We ran DFT-HSE06 on Cu2AgTaSSe3 (space group Cm) (remark: doubtful: it includes the strain energy of another functional's geometry) and found that its Ag3TaSSe3–Cu3TaSSe3 mixing energy (R3m endmembers as reference) is -5.241 meV atom⁻¹.